{"formula": "AuCHf₃N", "sg": "P3̄m1", "xc": "r2SCAN", "unscreened plasma energy of free electrons [eV]": 3.22, "least unscreened plasma energy over polarisations [eV]": 2.18, "lowest plasmon [eV]": 15.42, "plasmonic quality −ε1/ε2 at 633 nm": 0.30, "sunlight absorbed by an opaque piece [%]": 42, "daylight through a 10 nm film [%]": 31}
{"formula": "HfMoPdTi", "sg": "P4mm", "xc": "r2SCAN", "states at Fermi level with spin-orbit coupling [per eV per atom]": 0.60}